With mBJ, we obtain for SrHOCl (#186) (ε_biax = +1.5% in the (11-20) plane) an effective mass of electrons of 0.51 m_e.
Calculations on Y2SSe2 (#160) with HSE06+D3(BJ) yield a theoretical min. direct gap of 3.313 eV and a directionally averaged hole effective mass (harmonic mean) of 0.798 m_e.
With MS-PBEl, we obtain for the Co-Cu-Al compound CoCuAl (#74) (remark: doubtful: it includes the strain energy of another functional's geometry) a ΔE_f of -0.15 eV atom⁻¹.
With LDA, we obtain for C6Br4F8N2O6 (#2) (remark: doubtful: it includes the strain energy of another functional's geometry) a ΔE_f of -0.92 eV atom⁻¹.
Calculations on CaTiS3 (Pm-3m) with SevenNet-l3i5 (machine-learned potential) yield a G_H of 26.12 GPa, an isotropic Young's modulus in the Voigt–Reuss–Hill (VRH) scheme of 70.96 GPa, an elastic tensor component C11 of 141.3 GPa, an elastic tensor component C12 of 54.74 GPa, an elastic tensor component C44 of 18.40 GPa and a Hill-averaged Poisson ratio of 0.358.
Calculations on Ti2InN (titanium indium nitride) (#194) (under biaxial strain of +1.6% in the (10-10) plane, other dimensions fixed) with r2SCAN yield a theoretical energy band gap of 0.00 eV. Experimentally, unstrained Ti2InN (Cr2AlC type, P63/mmc) has a band gap of 0 eV (a metal, no gap).
Calculations on LiAs3O8 (#12) with evGW@r2SCAN yield a theoretical min. direct gap of 4.939 eV.
Calculations on the Y-Pt-Zn-Ga compound Y2Pt4ZnGa3 (#115) (uniaxially strained by -1.2% along [110]) with LDA yield a density of electronic states g(E) within roughly 0.2 eV on either side of the Fermi level of 0.431 states/eV per atom.
With AM05, we obtain for Ti3Co2Cu2 (I4/mmm) (at 9 GPa) a total magnetic moment per atom of 0.00 μB/atom.
Calculations on the Pd-Cu-Au compound PdCuAu6 (#139) with PBEsol+DMFT yield a largest long-lived d-shell local moment in the paramagnetic state of 0.000 μ_B, a max. instantaneous d moment of 0.611 μ_B and a m*/m_band of 1.006.
With SCAN, we obtain for the V-Cr compound VCr2 (#11) (in the VMo2 lattice) a density of electronic states g(E) within roughly 0.2 eV on either side of the Fermi level of 0.915 states/eV per atom.
Calculations on Al6PAs5 (#146) with PBEsol yield a theoretical min. direct gap of 1.786 eV.
With r2SCAN, we obtain for Co7Pd (P-6m2) (+0.5% biaxial strain in the (10-10) plane) a total magnetic moment per atom of 1.62 μB/atom.
With PBEsol+D3(BJ), we obtain for SrCuSeF (#129) (ε_biax = +1.5% in the (001) plane) an effective mass of electrons of 0.26 m_e.
Calculations on C13H10N4Te5 (C2) with HSE06+D3 yield a theoretical min. direct gap of 2.075 eV.
Calculations on ordered CdSe0.75Te0.25 (#160) with BLYP (remark: doubtful: the gap is so narrow that the bands may be crossed or inverted) yield a theoretical min. direct gap of 0.017 eV.
Calculations on Sc4ZrZn5 (P4/mmm) with PET-OMAD-S (machine-learned potential) yield a G_H of 40.57 GPa, an isotropic Young's modulus in the Voigt–Reuss–Hill (VRH) scheme of 104.3 GPa, an elastic tensor component C11 of 107.5 GPa, an elastic tensor component C12 of 65.81 GPa, an elastic tensor component C13 of 68.51 GPa and an elastic tensor component C33 of 108.1 GPa.
With r2SCAN, we obtain for divanadium trisulfide (V2S3) (#167) a ρ of 4.226 g/cm3, an average nearest-neighbor distance ⟨d_NN⟩ of 2.332 Å, an a-axis length of 5.688 Å, a cell parameter along the c axis of 16.67 Å and an average nearest-neighbor distance at the 4-coordinate S site of 2.357 Å. When V2S3 (phase not stated) is measured, the density is 4.72 g/cm³ (294 K).
With PBEsol, we obtain for SnO2 (I4/m) (+3.38% shear strain between [100] and [001]) an effective mass of electrons of 0.30 m_e. Experiment gives unstrained SnO2 (P42/mnm) an electron mass of 0.3 m_e (density-of-states).
With SevenNet-l3i5 (machine-learned potential), we obtain for SrLa2TiO6 (R-3) (on the lattice of SrLa2SnO6) a bulk modulus B of 71 GPa.
With PBEsol+SOC, we obtain for Ba2CoOsO6 (barium cobalt osmium oxide) (#225) (remark: not the ground state) a theoretical energy band gap of 0.00 eV.
Calculations on V3CuN (vanadium copper nitride) (#221) with LDA yield a volume of 11.1 Å³/atom.
With LDA, we obtain for ordered Ga0.875Al0.125Te0.125Se0.875 (#156) a theoretical min. direct gap of 0.496 eV.
With rev-vdW-DF2+U, we obtain for cubic perovskite GeTiO3 (remark: doubtful) a directionally averaged hole effective mass (harmonic mean) of 1.496 m_e.
Calculations on PbGe2Si5 (#25) (P = 8 GPa) with r2SCAN (remark: doubtful) yield a n(589 nm) of 4.467 and a k at 589 nm of 0.327.
Calculations on C2H6N10O2 (#2) with HSE06+D3 (remark: doubtful) yield a directionally averaged hole effective mass (harmonic mean) of 4.041 m_e.
With HSE06, we obtain for ordered Cd0.4Hg0.6S (#160) (+2.4% strain along [1-100], no Poisson relaxation) a theoretical energy band gap of 0.86 eV.
Calculations on Cr3CP (#63) (moments aligned ferromagnetically) with PBEsol yield a volume of 10.2 Å³/atom.
Calculations on ilmenite-type lithium metaniobate (#148) (uniaxially strained by +2.25% along [1-100]) with QSGW yield a theoretical energy band gap of 6.89 eV. When unstrained LiNbO3 (R3c) is measured, the optical gap is 3.78 eV.
With HSE06, we obtain for TiNb5C3 (titanium niobium carbide) (#146) (remark: doubtful: it includes the strain energy of another functional's geometry) a ΔE_f of -0.68 eV atom⁻¹.
Calculations on MnAlSbS (#160) with r2SCAN (remark: not the ground state) yield a volume of 25.8 Å³/atom.
Calculations on rhombohedral USrO4 with DD-RSH-CAM yield a theoretical min. direct gap of 5.063 eV.